First-principles data

When interstitial H near the interface of Al2O3 on As-terminated In0.5Ga0.5As(001) (9.2 Å into the In0.5Ga0.5As from interface 1, the upper As-terminated (001) face of In0.5Ga0.5As against Al2O3, bonded to 1 As + 1 In at charge +1, bonded to 1 Ga at charge -1) is calculated with HSE06 (remark: one site in one model; shallow levels aren't counted), the charge state stable throughout the band gap of In₀.₅Ga₀.₅As is 1 e.